DFT results

Q: What does MACE-MPA-0 (machine-learned potential) give for ScSbO4 (Cmmm, no. 65)?
A: The volume is 12.3 Å³/atom.

Task: estimate the GGA-PBEsol result for a neutral arsenic monovacancy (V_As) in ordered AlP0.5As0.5 (C2/m, no. 12) (32-atom cell, from the pure elements).
Answer: formation energy 1.46 eV

Task: estimate the GGA-PBEsol result for the neutral cadmium self-interstitial (Cd_i) in HgCd5SSe5 (R3, no. 146) (24-atom cell, from the pure elements).
Answer: formation energy 0.64 eV

Q: What does AM05 give for lead on the bismuth site (Pb_Bi) in BiSnBa2O6 (Fm-3m, no. 225) (1 in 4)?
A: The density of states within about 0.4 eV of the Fermi level is 0.089 states/eV per atom.